When FeVO3 (phase not stated) is measured, the saturation moment per atom is 0.03 μB (4.2 K, at 11 kG, weak net moment, vibrating coil magnetometer). Within r2SCAN+U, FeVO3 in R32, no. 155 (remark: the magnetic order is undecided) is found to have a maximum local magnetic moment of 3.92 μ_B, a magnetization of 0.69 T and a FM stabilisation energy against the most favourable competing order of -129 meV per magnetic atom.